Calculated properties

1. Ru(C$_2$H$_5$)(a) → Ru(C$_2$H$_4$)(a) + H(a) on the Ru(10$\bar{1}$5) facet: rev-vdW-DF2 (remark: this method puts whole depositions too far uphill) energy of reaction with all species adsorbed separately -0.39 eV
2. a-GaZnO (Ga:Zn = 1:5), Zn atom (neighbours O at 1.92, 1.95, 1.95 and 2.18 Å; nearest metal Zn at 2.84 Å; 3.42 Å from the defect) at an O vacancy (charge +2; the missing O was bonded to 4 Zn; nearest metals Zn at 2.3 Å, Zn at 2.7 Å, Zn at 2.8 Å, Zn at 3.4 Å and Zn at 3.7 Å): r2SCAN (remark: not checked against measurements; a learned potential made the glass; without the cell's charged background, about 0.2 eV higher per unit of positive charge; with the core hole its sign may differ) initial-state chemical shift of the Zn 1s binding energy from its mean in the defect-free film -0.12 eV, change in the atom's initial-state Zn 1s binding energy on introducing the defect -1.24 eV
3. FeSi-type ruthenium monosilicide, $\mathrm{Al_{i}}$: r2SCAN (remark: the spin is unsure; a lower state may be missing) N$_{unpaired}$ (q = +3) 0.0, N$_{unpaired}$ (q = +2) 1, on-site magnetic moment of Al in the +2 charge state, integrated over the PAW sphere 0.00 μ_B
4. gas-phase ion-pair formation e⁻ + AlMe2(OMe) → AlMe2⁺ + OCH3⁻ + e⁻: r2SCAN-D4//ωB97X-D3(BJ) (remark: not checked against measurements) thermochemical threshold E$_{th}$(0 K) 9.59 eV
5. gas-phase dissociation TiCl2(NMe2) → TiCl(NMe2) + Cl: B2GP-PLYP-D3(BJ)//ωB97X-D3(BJ) (remark: not checked against measurements) bond dissociation energy D_0 4.96 eV
6. La in place of Hf at the 180° domain wall on (100) in polar orthorhombic (Pca21) HfO2, with the tetragonal pattern kept and the polar layers in register, charge -1, defect at (0.5, 0, 0.5) of the non-polar parent's cell, one defect per 51 Å² of wall: HSE06 on r2SCAN+rVV10 geometries (remark: not checked against measurements; the fixed cell favours places midway through a step; uncorrected for its images' field, which can attract the wall) E$_{bind}$ (defect–wall, positive when attractive) 0.090 eV
7. Si(O)H$_2$ → Si(O)H + H (gas phase): ωB97M-V//ωB97X-D3(BJ) (remark: not checked against measurements) bond dissociation energy D_0 3.50 eV
8. AlPt (space group P2$_1$3), free-standing 2.93 nm thick (100) film, 24 atomic planes, Al/Pt-terminated top and bottom, each cut 0.92 Å above the next Al/Pt plane, 300 K, J ∥ higher-σ in-plane <100> axis: PBEsol on rescaled r2SCAN geometries (remark: not checked against measurements) conductance per unit width in the ballistic limit (Fermi energy shifted by -0.2 eV) 11.1 G₀/nm, conductance per unit width in the ballistic limit (Fermi energy shifted by -0.1 eV) 8.05 G₀/nm, conductance per unit width in the ballistic limit (Fermi energy shifted by +0.1 eV) 7.32 G₀/nm, conductance per unit width in the ballistic limit (Fermi energy shifted by +0.2 eV) 8.23 G₀/nm
9. amorphous indium gallium oxide (In:Ga = 3:1) with self-trapped holes forming a peroxide defect of charge +2, on atoms within a few Å of an O site at the VBM, initial O–In bond lengths 2.01, 2.09 and 2.11 Å, E$_F$ at the CBM, relative to the pristine film: DD-PBE0 (remark: a learned potential made the glass; not checked against measurements, and a related check on crystals missed; one site in one model) defect formation energy E^f[X^q] for q = +2 2.95 eV
10. gas-phase EI fragmentation pathway PtCl2(CO)2 + e⁻ → PtCl(CO)2 + Cl⁺ + 2e⁻: ωB97M-V//ωB97X-D3(BJ) (remark: not checked against measurements) thermochemical threshold E$_{th}$(0 K) 16.31 eV
11. CH$_3$CH$_2$CH(a) → CH$_3$CH$_2$C(a) + H(a) on the Ni(111) facet: RPBE//rev-vdW-DF2 (remark: not checked against measurements) energy of reaction with all species adsorbed separately -0.57 eV
12. amorphous In-Ga-Zn oxide (In:Ga:Zn = 1:1:4), Ga atom (bonded to 4 O at 1.79 to 1.89 Å), defect-free, quenched sample 3: LAK on r2SCAN geometries (remark: such values missed their lab check; a learned potential made the glass; the sign means little, as η is near 1) ⁷¹Ga QCC (C_Q) 11.1 MHz
13. free film of body-centred tetragonal (P42/mnm) AlN, bare, from bulk and surface energies alone: LDA on r2SCAN+rVV10 geometries (remark: the same calculation in r2SCAN+rVV10 missed its lab check) thickness below which it is more stable than the wurtzite (P63mc) phase (at that phase's density) 2.2 nm
14. interstitial O in amorphous InGaZnO4 of low density (5.24 g/cm³), at a site where it rests at charge 0 as a peroxide ion, with O bonded to Ga at 1.94 Å, Ga at 1.97 Å, and O bonded to Zn at 1.97 Å, In at 2.34 Å, Fermi level at the conduction band minimum, against ½O2: HSE06 (relaxed in HSE06) (remark: a learned potential made the glass; not checked against measurements, and a related check on crystals missed; one site in one model; includes a lasting rearrangement of the glass) defect formation energy E^f[X^q] for q = -1 0.13 eV, defect formation energy E^f[X^q] for q = -2 -0.91 eV
15. gas-phase reaction Ti(NHtBu)(OMe)3 → Ti(NH2)(OMe)3 + Me2C=CH2: ωB97M-V//PBE0-D3(BJ) (remark: not checked against measurements) one-step enthalpy of the transition state relative to the reactants at 298 K 289.8 kJ mol⁻¹, Gibbs activation energy of the one-step reaction at 298 K and 1 bar 288 kJ mol⁻¹, Gibbs activation energy of the one-step reaction at 500 K and 1 bar 287 kJ mol⁻¹, Gibbs activation energy of the one-step reaction at 700 K and 1 bar 287 kJ mol⁻¹
16. second transition state in the aqueous cleavage of the Si-Si bond of SiH(SiH3)2-SiH3 (a cluster model of silicon) by F⁻, 3 further explicit waters, etchant at 1 mol/L, direct path with no adduct; at this point: H transfer: B3LYP-D4/C-PCM Si-Si bond distance (bond to the leaving group) 4.294 Å, imaginary frequency magnitude 1012 cm-1
17. reaction Ti(N(CH3)2)2Cl* → Ti(N(CH3)2)Cl* + N(CH3)2* on Al-terminated Al3Ti(110): harmonic transition-state theory on RPBE//rev-vdW-DF2 lg(k$_{fwd}$/s⁻¹) at 200 °C 5.3, lg(k$_{fwd}$/s⁻¹) at 300 °C 6.6, lg(k$_{fwd}$/s⁻¹) at 400 °C 7.6
18. free pair of neutral potassium and mercury atoms, lowest-energy state found, with respect to the isolated atoms: scalar-relativistic CCSD(T) (remark: not checked against measurements) V(r = 2.8 Å) 0.470 eV, V(r = 3 Å) 0.217 eV, V(r = 3.25 Å) 0.058 eV
19. amorphous In-Ga-Zn-O (In:Ga:Zn = 10:1:1), O atom (neighbours In at 2.10 Å (which has 6 O), Ga at 2.11 Å (5 O), In at 2.16 Å (6 O), In at 2.17 Å (6 O)), sample 2, generated by quenching, no defect introduced, smeared by 1 eV, energy axis anchored to the peak position measured for ZnO: LAK with a full core hole on r2SCAN geometries (remark: such values missed their lab check; a learned potential made the glass) rising-edge energy at 0.25 Mb in the O K-edge absorption spectrum 531.92 eV, center of gravity of the O K-edge absorption from 528 to 548 eV 538.45 eV, E$_{peak}$ (O K-edge XAS, peak 1 of 3) 534.4 eV, O K-edge absorption peak energy (2nd of 3 peaks) 539.1 eV, O K-edge absorption peak energy (3rd of 3 peaks) 544.4 eV
20. ZnO:B (P63mc, [B] = 1.2×10²¹ cm⁻³, 2.78% of Zn sites), neutral dopants in a periodic supercell, undoped r2SCAN lattice parameters, without SOC: HSE06 on r2SCAN geometries (remark: not checked against measurements) ΔE$_{VBM}$ (doped minus undoped, host cores aligned) -0.038 eV, VBM spectral weight 85 %, boron character of the valence band edge 0.0 %, CBM shift upon doping, with host-core alignment -0.206 eV, retained spectral weight at the conduction band minimum (CBM) 97 %, fraction of the conduction band edge state on boron 0.8 %
21. Al(C2H5)3* + RhCl3* -> Al(C2H5)3Cl* + RhCl2* on Al/Rh-terminated RhAl (110): optB88-vdW//rev-vdW-DF2 (remark: the same calculation in rev-vdW-DF2 missed its lab check; only an estimate, as no saddle converged) activation energy relative to the separately adsorbed reactants 0.59 eV
22. fcc Rh(100) with a single Ti adatom per supercell, simulation cell covering 116 Å² of surface: PBEsol + Boltzmann transport (remark: the same calculation in r2SCAN missed its lab check) surface diffuseness 1 − p (0 = fully specular) 0.505, resistivity increase due to surface scattering times film thickness, per surface, for thick films 3.38 μΩ cm nm, diffuse scattering cross-section per defect, σ$_{diff}$ 14.4 Å², excess ρ·t over the clean surface for a normalized defect density of 1 nm⁻² 0.96 μΩ cm nm
23. a-InGaO (In:Ga = 1:1), In atom (neighbours O at 2.06, 2.07, 2.10 and 2.12 Å; nearest metal Ga at 3.18 Å; 2.13 Å from the defect) at an O vacancy (charge +1; the missing O was bonded to 2 In and 1 Ga; nearest metals Ga at 2.0 Å, In at 2.1 Å, In at 2.2 Å, Ga at 3.7 Å and In at 3.7 Å): HSE06 on r2SCAN geometries (remark: a learned potential made the glass; this form is never the stable one in HSE06) s-projected atomic spin population (PAW sphere) 0.036 electrons, p-electron spin moment of the atom within its PAW sphere 0.020 electrons, net spin of d character in the atom's projector augmented-wave sphere 0.009 electrons
24. wurtzite gallium mononitride (space group P6$_3$mc), $\mathrm{As_{Ga}}$, ground-state structure at each charge state q: r2SCAN (remark: not checked against measurements) relaxation volume ΔV$_{rel}$ of the 0 charge state 6.1 Å³, dE_f/dε for biaxial strain in the (001) plane, tension positive, q = 0 -1 meV/%, ∂E$_{form}$/∂ε for [100] uniaxial loading with free lateral relaxation, tensile strain positive, charge 0 0 meV/%
25. Si(100)-2×1:Cl, with a single Cl on every dimer atom, reaction BCl3 → BCl2* + Cl* (opening one of the surface's Si-Si bonds), A = 1.18 nm², P = 10 Pa: transition-state theory on optB88-vdW//r2SCAN+rVV10 (remark: r2SCAN+rVV10 missed its lab check on sticking probabilities) Arrhenius parameter E$_a$ for the rate constant from the adsorbed state at 250 °C 2.75 eV, lg(k/s⁻¹) for the reaction starting from the adsorbed state, 250 °C -15.8, log10 of the backward rate constant (s⁻¹) at 250 °C 2.9, log₁₀ of the forward reaction rate per surface site (s⁻¹) at 250 °C, back reaction ignored -24.6
26. titanium disilicide(010) surface (space group Fddd), outer planes as cut: Si/Si/Ti/Si at depths of 0.0/0.6/1.4/2.1 Å, axes: 4.8 × 8.3 × 8.5 Å: optB88-vdW//rev-vdW-DF2 (remark: not checked against measurements) vacuum work function 4.57 eV; vs expt.: TiSi2 (Fddd): work function 3.95 eV
27. bare (010) surface of NiSi (space group Pnma, b < a and b < c), Si atom (bonded to 2 H and N, and to Ni of the surface) of intact adsorbed trisilylamine, θ = 0.89 nm⁻²: r2SCAN on r2SCAN+rVV10 geometries (remark: the thin slab distorts; the surface is metastable, as it has a lower form; partly dissociated, with a bond stretched by over 18%; at best metastable, as a reacted form is lower) ground-state QTAIM charge of Si 2.25 e, QTAIM charge of Si in the presence of the core hole, including the hole's charge 1.35 e, Bader electron gain ΔN of the adsorbate in response to core ionization (overestimates the transferred charge) 1.14
28. amorphous In-Ga-Zn-O (In:Ga:Zn = 1:4:1), In atom (neighbours O at 2.13, 2.29, 2.31 and 2.32 Å; nearest metal Ga at 3.14 Å; 1.23 Å from the defect) with the most spin in its sphere at an O vacancy (charge +1; the missing O was bonded to 1 In and 2 Ga; nearest metals In at 1.2 Å, Ga at 2.6 Å, Ga at 3.1 Å, Ga at 3.3 Å and Zn at 3.4 Å): r2SCAN (remark: a learned potential made the glass; this form is never the stable one in HSE06) s-projected atomic spin population (PAW sphere) 0.260 electrons, p-electron spin moment of the atom within its PAW sphere 0.084 electrons, net spin of d character in the atom's projector augmented-wave sphere -0.005 electrons
29. dissociative attachment of a free electron to AlH$_2$(CF$_3$) (gas phase, products AlH(CF$_3$)⁻ and H): ωB97M-V//ωB97X-D3(BJ) (remark: not checked against measurements) thermochemical threshold E$_{th}$(0 K) 1.72 eV
30. unmodified TiN (100) surface, ordered monolayer of the amine C18H39N (R-NH2 → RNH2*, R = octadecyl), 4.48 molecules/nm², 2 per cell: optB88-vdW on rev-vdW-DF2 geometries (remark: not checked against measurements) reaction energy per molecule relative to the uncoated surface and gas-phase molecules (negative = favorable) -2.96 eV
31. the C54 TiSi2(001) / 7.7 N atoms per nm² / bcc Mo(110) junction, listed from the bottom up, matched at 4:11 surface cells, strained by up to 2%, each crystal's close-packed rows turned from the last one's by 13°, with a the shortest axis and c the longest: PBEsol + Landauer transport (remark: the same calculation in r2SCAN missed its lab check on sharp joins of pure metals; an idealized interface; a lower structure may exist) RA 1.93 fΩ m², avg. electron reflectance as seen from the bottom TiSi$_2$ side 42.7 %, average electron reflection coefficient, incident from the top Mo 74.4 %, area-normalized Landauer conductance 0.3041 ×10¹⁵ S/m²
32. H_i near the a-HfO$_2$/a-InGaZn$_4$O$_7$ interface, amorphous HfO$_2$ layer, 5.8 Å away from interface 2, bonded to 1 oxygen when the charge is +1 and to 2 hafnium when it is -1: HSE06 (remark: one site in one model; this method missed its lab check) isotropic part of the 1H hyperfine tensor at the atom with the largest spin, charge state 0 1292.9 MHz